Simulation summary

crystal, space group, case, functional, remark, result
an extra Ge atom in amorphous MoN, -, "relaxed from the largest voids, mean over sites", PBEsol on r2SCAN geometries, "not checked against measurements; a learned potential made the glass; an estimate, as the glass settled further at some sites", solution energy (against bulk Ge) 0.70 eV
"initially bare monoclinic HfO2(-111), after adding 10.7 HF per nm²", -, "one impact of a neutral 25 eV Ar atom, θ = 0°, aim point 0.1 Å from the topmost Hf atom, impact parameters 1.08 Å to F at 1.5 Å above the top and 1.79 Å to F at 0.9 Å above the top, T = 0 K, at peak force on the projectile", r2SCAN+rVV10 on r2SCAN geometries, "not checked against measurements; one trajectory, not a mean", potential energy (relative to the slab at rest and the projectile far away) 11.45 eV
α-cristobalite SiO2(101) with 4.9 single silanols per nm², -, "band of the bend of OH bonded to Hf and Ta (mixed with the Ta-O stretch of OH bonded to Ta; bend of OH bonded to Ta; the higher in wavenumber of 2 such; 2 modes per cell) at the reacting site after the step Ta-O-H* + HfCl4 → Ta-O-HfCl3* + HCl (earlier: TaCl5 binds at O-H and loses Cl as HCl, then H2O replaces the grafted group's Cl with OH, releasing HCl (four times)), 1.6 nm² cell", rev-vdW-DF2, such values missed their lab check in r2SCAN+rVV10; the product may have lower forms, harmonic wavenumber (intensity-weighted mean) 775 cm-1
"Ru(0001), with a quarter layer of O in hcp hollows (2×2)", -, "band of the C-H stretch of CH3 bonded to N (the 4th highest in wavenumber of 4 such; one mode per cell) at the reacting site after the step Hf(NMe2)4 → Hf(NMe2)3* + NMe2*, 1.0 nm² cell", r2SCAN+rVV10, such values missed their lab check in r2SCAN+rVV10; the product may have lower forms, harmonic wavenumber 2715 cm-1; anharmonic wavenumber (Morse estimate) 2582 cm-1; harmonic wavenumber with D in place of H 1978 cm-1
gallium aluminum phosphide GaAl₃P₄, P4̄3m, "substitutional nickel impurity at the gallium site (Ni_Ga), atomically ordered alloy, growth limit most favourable to defect formation, nickel and gallium chemical potentials of -0.66 and -0.74 eV, respectively, measured from the elements", r2SCAN with HSE06 band edges, not checked against measurements, formation energy with Fermi level at valence band top (charge +2) 2.22 eV; formation energy with Fermi level at valence band top (charge 0) 1.90 eV; formation energy with Fermi level at valence band top (charge -1) 2.97 eV; formation energy with Fermi level at valence band top (charge -2) 4.99 eV; formation energy with Fermi level in mid gap 1.82 eV
"As dangling bond backed by one each of As, Ga and In, with a SH group added, near the interface of Al₂O₃ on As-terminated In₀.₅Ga₀.₅As(001)", -, "in In₀.₅Ga₀.₅As, 1.3 Å from the lower As-terminated In₀.₅Ga₀.₅As(001)/Al₂O₃ interface (no. 2)", HISS, one site in one model; a lower structure may be missing; the passivant also bonds to other atoms; the passivant doesn't stay bonded at the defect; the defect moves or rebonds away from this site; a nearby site is lower; a lower state of another sort isn't counted; its depth differs with its charge; the same calculation in HSE06 missed its lab check, transition level above valence band of In0.5Ga0.5As (0/-2) 0.73 eV
Hf(NH)F₂* → Hf(HF)NF* on Hf/N-terminated HfN(100), -, -, optB88-vdW//rev-vdW-DF2, this method puts whole depositions too far uphill, reaction energy (each species adsorbed separately) 2.65 eV
SiO₂ film on Si₃N₄, -, N atom (bonded to 1 H at 1.01 Å and 2 Si at 1.70 Å; 3.1 Å from the defect's centre; 4.2 Å into the amorphous Si3N4 from the interface) at a Si dangling bond (backed by three N) with added Br (charge 0; 2.6 Å into the amorphous Si3N4 from the interface) in a stack, HSE06 ΔSCF, atoms' shifts narrowly missed their lab check; one small model of the interface, core-level N 1s binding-energy shift (relative to the same atom without the defect) -0.40 eV
HCHO(ads) → HCO(ads) + H(ads) on Ir(111) at a Cl precoverage of 7.8 nm⁻², -, in-plane cell area 1.03 nm², rev-vdW-DF2, "this method missed its lab check on clean surfaces' barriers; the layer rearranges into a higher form than its reference, and a lower one may exist; the search may have missed a lower arrangement of the layer; any barrier to entering the layer is left out", energy of the transition state relative to the gas-phase reactant -0.01 eV
non-crystalline In-Zn oxide of metal composition In:Zn = 1:2, -, "O atom (bonded to 2 In and 2 Zn; 3.48 Å from the defect) at an O vacancy (charge +2; the missing O was bonded to 1 In and 3 Zn; nearest metals Zn at 2.5 Å, In at 2.8 Å, Zn at 2.9 Å, Zn at 3.0 Å and Zn at 3.1 Å)", r2SCAN, "not checked against measurements; a learned potential made the glass; without the cell's charged background, about 0.2 eV higher per unit of positive charge; with the core hole its sign may differ", initial-state O 1s binding-energy shift (relative to its element's mean in the defect-free film) 0.34 eV; initial-state O 1s binding-energy shift (relative to the same atom without the defect) 0.23 eV
zinc-blende InP, F4̄3m, "phosphorus–phosphorus defect pair (P_In–P_In), net charge 0 e", r2SCAN, "such values missed their lab check, which had only other elements; one k-point can split like atoms by about 0.3 eV", initial-state P 2p binding-energy shift from the perfect crystal (one atom 4.7 Å from the defect's centre) -0.11 eV; initial-state In 3d binding-energy shift from the perfect crystal (one atom 4.8 Å from the defect's centre) -0.12 eV; initial-state P 2p binding-energy shift from the perfect crystal (one atom 5.0 Å from the defect's centre) 0.59 eV; initial-state P 2p binding-energy shift from the perfect crystal (one atom 5.4 Å from the defect's centre) -0.10 eV
non-crystalline TiO₂, -, "reaction Ti-O + CH3OH → Ti-OCH3 + H-O of one molecule with one Ti-O bond, one bond chosen as representative, 1.97 Å long, coordination 6 O at the attacked Ti and 3 Ti at the leaving O, angles to the bond at that O 102° and 145°", r2SCAN+rVV10, not checked against measurements; a learned potential made the glass; other bonds change too; the search is unsure in glasses with a metal, energy of the molecule beside the bond before it reacts (relative to the free gas and the empty glass) 1.53 eV
GaSb (F-43m) with Si on 6.25% of the Sb sites (1.1×10²¹ cm⁻³), -, "periodic array of neutral dopants, at the undoped r2SCAN+rVV10 lattice, no spin-orbit coupling", HSE06 on r2SCAN geometries, not checked against measurements, Fermi level below the valence band edge (undoped host with as many holes in rigid bands) 0.386 eV; density of states at the Fermi level (undoped host with as many holes in rigid bands) 4.7e+21 per eV per cm³
Bi at the bcc Mo Σ3(110) twist grain boundary, -, "site of lowest segregation energy, one solute atom per 0.84 nm²", r2SCAN, -, shortest Bi-Mo distance from the solute 2.76 Å; Bader charge of the Bi solute -0.38 e; Voronoi volume of the Bi solute 17.2 Å³
amorphous In-Ga-Zn oxide (In:Ga:Zn = 3:1:1), -, "Ga atom (bonded to 4 O at 1.81 to 1.87 Å), defect-free, quenched sample 6", r2SCAN with semicore states, such values missed their lab check; a learned potential made the glass, quadrupole coupling C_Q of ⁷¹Ga 14.1 MHz
aqueous-phase H₃PO₄ attack that cleaves the Zr–O bond of the Zr-silicate model cluster ZrF₃-OSi(OH)₃, -, "3 additional explicit waters, etchant concentration 1 mol L⁻¹, via initial coordination of the entering ligand to the metal, not the lowest route located", ωB97M-V/SMD//B3LYP-D4, "this method missed its lab check; the metal has fewer neighbors than in many solids, so may react far more easily than its film; the metal may hold too few waters; ωB97M-V's barriers on metals are below measured ones; forms with a further bridge, which can be much lower, were left out", Gibbs energy barrier at 25 °C (largest rise from the reactants or any minimum reached first) 34.8 kJ/mol
hydroxylated α-Al₂O₃(0001) surface bearing 5.1 terminal OH and 5.1 bridging OH per nm², -, "reaction O-H* + SiH2Cl2 → O-SiH2Cl* + HCl (first ligand exchange), in-plane supercell area of 1.37 nm²", rev-vdW-DF2//r2SCAN+rVV10, r2SCAN+rVV10 missed its lab check on barriers; the saddle covers only part of the step, "activation barrier (from the start of the path) 0.21 eV; transition-state energy (relative to the separated reactants) -0.20 eV; reverse barrier (from an intermediate) 0.44 eV; overall barrier (largest rise from any state to a later one, desorption included) 0.21 eV"
hafnium on the gallium site near the interface of a-HfO₂ on a-InGa₃Zn₂O₈, -, "3.8 Å into the amorphous InGa3Zn2O8 from interface 1, at a site bonded to 5 O, Fermi level at the VBM of amorphous InGa3Zn2O8, against hcp Hf and α-Ga", r2SCAN, one site in one model; not checked against measurements, formation energy (charge +1) -6.47 eV
bare Rh(111) surface, -, "F atom (bonded to Ta, and to Rh of the surface; one of 2 alike) of intact adsorbed TaF5, surface coverage 1.01 nm⁻²", RPBE ΔSCF on r2SCAN+rVV10 geometries, not checked against measurements, "core-level F 1s binding-energy shift (relative to F bonded to Ta in gaseous TaF5, a mean over 5 such atoms, after adding the adsorbate-free surface's work function) -3.90 eV"
hydroxylated β-Ga₂O₃(010) surface with 5.8 terminal and 5.8 bridging OH groups per nm², -, "O atom (in CHO2; bonded to C; accepting an H bond from O) of reacted HCOOH (split into CHO2 (on Ga) and H (on O)), surface coverage 0.73 nm⁻²", PBEsol ΔSCF on r2SCAN+rVV10 geometries, not checked against measurements; other products may be lower, core-level O 1s binding-energy shift (relative to O bonded to C in gaseous HCOOH) -1.80 eV
the aqueous cleavage of the Ta-O bond of TaO(OH)2-OTaO(OH)2 (a cluster model of Ta2O5) by HF2⁻, -, "2 further explicit waters, etchant at 1 mol/L, a path on which the metal first binds the new group", ωB97M-V/SMD//B3LYP-D4, "this method missed its lab check; includes the metal's uptake of water; the metal may hold too few waters; forms with a further bridge, which can be much lower, were left out", "Gibbs energy of the reactant complex relative to the separated reactants (25 °C) -41.6 kJ/mol; Gibbs energy of the first intermediate relative to the separated reactants (with the bond whole and a new group other than water on the metal, 25 °C) -101.4 kJ/mol; Gibbs energy of the second transition state relative to the separated reactants (Ta-F forms, 25 °C) -91.2 kJ/mol; Gibbs energy of the second intermediate relative to the separated reactants (with the bond whole and a new group other than water on the metal, 25 °C) -154.6 kJ/mol; Gibbs energy of the third transition state relative to the separated reactants (Ta-O breaks, 25 °C) -84.7 kJ/mol; Gibbs energy of the product complex relative to the separated reactants (25 °C) -106.4 kJ/mol"
reaction Al(CH₃CH(CH₂)CH₃)3* → Al(CH₃CH(CH₂)CH₃)2* + CH₃CH(CH₂)CH₃* on Al/Sc-terminated Al₃Sc(111) precovered with 6.9 Br per nm², -, in-plane cell area 2.03 nm², harmonic transition-state theory on rev-vdW-DF2, "this method missed its lab check on clean surfaces' barriers; may be too fast, as any rise to the separated fragments isn't counted", "log10 of the forward rate constant in s⁻¹ (200 °C) -0.4; log10 of the forward rate constant in s⁻¹ (300 °C) 1.7; log10 of the forward rate constant in s⁻¹ (400 °C) 3.1; log10 of the reaction probability per collision from the gas (300 °C, if the layer doesn't block it) -10.2"
hafnium zirconium oxide HfZrO₄, Pc, "silicon–silicon defect pair (Si_Hf–Si_Hf), polar orthorhombic phase, Hf and Zr in alternate (001) planes, charge +1, spin 1/2, about C1 symmetry, nucleus: Zr with 7 O at 2.09 to 2.29 Å, 3.7 Å from the atom with the most spin", PBEsol on HSE06 geometries, "a lower, rearranged state exists; the isotropic part is numerically unsure by about 3 MHz; the isotropic part lacks core polarization", isotropic ⁹¹Zr hyperfine coupling a 2.34 MHz
β-Si3N4(0001) with 6.0 NH2 and 6.0 NH per nm², -, "band of the scissor of NH2 bonded to Hf and Si (3 modes per cell) at the reacting site after the step N-H* + HfI4 → N-HfI3* + HI, 1.5 nm² cell", PBEsol, "not checked against measurements; the product may have lower forms; rough, from few k-points", "infrared intensity (per cell, summed over both in-plane directions) 40 km/mol"